Calculated properties

hexagonal lanthanum oxysulfide [P3̄m1] / LDA (VWN) / computed bandgap energy: 2.9 eV
edgarbaileyite (Hg₆Si₂O₇), under uniaxial strain of +0.8% in the [100] direction / LDA / computed bandgap energy: 1.1 eV
Hg₃CdS₄ [P3m1] / PW91 / computed bandgap energy: 0.0 eV
layered lithium cobalt oxide [R3̄m] / HSE06 / computed bandgap energy: 4.2 eV
B2 AuCd [Pm-3m], +1% biaxial strain in the (110) plane, other dimensions held / PBEsol / computed bandgap energy: 0.0 eV
stibiocolumbite (SbNbO₄), (001) biaxial strain, ε = +1% / PBEsol / computed bandgap energy: 2.6 eV [observed: unstrained SbNbO4 (Pna21): band gap 3.12 eV (powder)]
Ge₃Si₅ [P3m1] / PBEsol / computed bandgap energy: 0.3 eV
GeSiO₄ [F4̄3m], with the lattice vectors of ZrSiO₄ / PBEsol / computed bandgap energy: 1.2 eV
CdZnS₂O₈ [Amm2] / PBE0@PBE / computed bandgap energy: 6.0 eV
Ga₃ScO₆ [P3̄m1] / HSEsol / computed bandgap energy: 4.0 eV
Nb₃CN₂ [P6̄m2], (0001) biaxial strain, ε = -4.5% / PBEsol / computed bandgap energy: 0.0 eV
Zn3PBi [Pmm2] / PBE+D3 / computed bandgap energy: 0.0 eV
magnesium metastannate [R3m], (0001) biaxial strain, ε = -2% / HSE06 / computed bandgap energy: 1.3 eV [observed: MgSnO3 (phase not stated): optical gap 3.38 eV (film, direct allowed, spray-deposited from 1:1 Mg:Sn solution, annealed at 500 C, Tauc plot)]
Hg₇S₄Se₃ [R3m] / PBEsol / computed bandgap energy: 0.0 eV
AgGa [Pm3̄m] / r2SCAN / computed bandgap energy: 0.0 eV
ZrCdAu₆Se₆ [R3], at p = 2 GPa / MS2 / computed bandgap energy: 0.6 eV
HfAl₂SrO₆ [I4̄2m] / AM05 / computed bandgap energy: 3.2 eV
SnSSe, two-dimensional (2D) nanosheet / PBEsol / computed bandgap energy: 0.9 eV
NbTaN₂ [Imm2] / MS2 / computed bandgap energy: 0.0 eV
Mn3O4 [I41/amd], +2% biaxial strain in the (100) plane, other dimensions held / PBEsol (remark: not the ground state) / computed bandgap energy: 0.0 eV
Ge₂TeSe, two-dimensional (2D) nanosheet, uniaxial strain εxx = +2%, x ∥ shortest lattice vector / HSE06@PBE / computed bandgap energy: 1.2 eV
rock-salt silver chloride / LDA / computed bandgap energy: 0.6 eV [observed: band gap 3.25 eV]
wurtzite zinc selenide, (0001) in-plane biaxial strain of +3%, no out-of-plane cell relaxation / PBE / computed bandgap energy: 1.0 eV [observed: unstrained ZnSe (wurtzite, P63mc): band gap 2.8 eV (0 K, direct)]
Be2Cr [Fd-3m], at 9 GPa / r2SCAN / computed bandgap energy: 0.0 eV
MgZn7S6Se2 [P3m1], +3% biaxial strain in the (0001) plane / HSE06 / computed bandgap energy: 2.7 eV
InSbSeTe₂ [Cm], with the lattice vectors of BiSbSeTe₂ / HSE06 (remark: doubtful: the step to a band edge, which was taken from another method's bands, may not hold here) / computed bandgap energy: 0.5 eV
Sc2BSi2 [I4/mmm] / PBE / computed bandgap energy: 0.0 eV
Ga2Al3Sb5 [I-4m2], at 6 GPa / HSE06 / computed bandgap energy: 1.4 eV
AlZr₂S₃ [P3̄m1], at p = 0.5 GPa / PBE+rVV10L / computed bandgap energy: 0.0 eV
Ge2S2TeSe, sheet, -1.6% biaxial strain in its plane / revPBE / computed bandgap energy: 0.0 eV
ZnGe₂SiO₅ [P3m1] / rVV10 / computed bandgap energy: 0.0 eV
Sr5Cd4Al [P4/mmm] / PBEsol / computed bandgap energy: 0.0 eV